Compound, Symmetry, System, Method, Lowest optical-branch frequency at the BZ center (negative for an imaginary mode) [1/cm]
Fe5Ni, Cmmm, -, EAM (force field), 74.87
CuAu-ordered GaAlAs2, P-4m2, -2% biaxial strain in the (001) plane, DFT-LDA, 78.31
CSiO4, F222, -, GGA-PBEsol, -153.3
CoCuAl2, P3m1, -, MACE-MPA-0 (machine-learned potential), 32.74